r²SCAN+U predicts that K2Cu3Ge5O14 (P-1, #2) has a lowest optic-mode frequency ω_opt,min of 68 1/cm.
r²SCAN+rVV10 predicts that dysprosium indate (P63cm, #185) has a lowest optic-mode frequency ω_opt,min of 63 1/cm, a highest zone-centre phonon wavenumber with the longitudinal-optical (LO) correction of 653 1/cm, a total width Δω of the hyperbolic spectral ranges of 262 1/cm and an ω_min of the polar optical modes of 122 1/cm.
r²SCAN+U predicts that HfVO4 (P2/c, #13) has a lowest optic-mode frequency ω_opt,min of 115 1/cm.
DFT-r2SCAN gives Ba5Nb3O13 (P63/m, #176) a lowest optic-mode frequency ω_opt,min of 28 1/cm.
r²SCAN+U gives Fe5(PO4)4 (P-1) a lowest optic-mode frequency ω_opt,min of 81 1/cm.
r²SCAN+U predicts that In2V2O7 (Fd-3m, #227) has a lowest optic-mode frequency ω_opt,min of -89 1/cm.
DFT-r2SCAN predicts that Sr3GaN3 (P63/m, #176) has a lowest optic-mode frequency ω_opt,min of 104 1/cm and a width of the negative-permittivity region between 770 and 1250 cm⁻¹ of 0 1/cm.
r²SCAN+rVV10 gives ScInSe2 (R-3m, #166) a lowest optic-mode frequency ω_opt,min of 46 1/cm and a highest zone-centre phonon wavenumber with the longitudinal-optical (LO) correction of 295 1/cm.
r²SCAN+U gives CaLaCrTiO6 (Pc, #7) a lowest optic-mode frequency ω_opt,min of 93 1/cm.
r²SCAN+rVV10 gives HgIn2Se4 (I-4) a lowest optic-mode frequency ω_opt,min of 43 1/cm and a highest zone-centre phonon wavenumber with the longitudinal-optical (LO) correction of 231 1/cm.
r²SCAN+U+rVV10 gives V3MoO6 (R3, #146) a lowest optic-mode frequency ω_opt,min of 212 1/cm.
r²SCAN+D4 predicts that AcSiSe3 (P21/c, #14) has a lowest optic-mode frequency ω_opt,min of 51 1/cm, a highest zone-centre phonon wavenumber with the longitudinal-optical (LO) correction of 546 1/cm, a total width Δω of the hyperbolic spectral ranges of 117.3 1/cm and an ω_min of the polar optical modes of 57 1/cm.
r²SCAN+U gives Mg3FeGe2O8 (Pmc21, #26) a lowest optic-mode frequency ω_opt,min of 64 1/cm.
DFT-r2SCAN gives Rh2O3 (R-3c) a lowest optic-mode frequency ω_opt,min of 200 1/cm and a width of the negative-permittivity region between 770 and 1250 cm⁻¹ of 0 1/cm.
r²SCAN+rVV10 predicts that Ba2CuO3 (Immm, #71) has a lowest optic-mode frequency ω_opt,min of 91 1/cm.
r²SCAN+U gives LuWO4 (P2/c, #13) a lowest optic-mode frequency ω_opt,min of 105 1/cm.
DFT-r2SCAN gives Gd3GaO6 (Cmc21, #36) a lowest optic-mode frequency ω_opt,min of 71 1/cm.
DFT-r2SCAN gives Ca3Fe2Zr2SiO12 (I41/acd, #142) a lowest optic-mode frequency ω_opt,min of 77 1/cm.
r²SCAN+U predicts that Li5Fe5Cr2O12 (C2, #5) has a lowest optic-mode frequency ω_opt,min of -223 1/cm.
r²SCAN+U predicts that SrCaMnTiO6 (Pma2, #28) has a lowest optic-mode frequency ω_opt,min of -89 1/cm.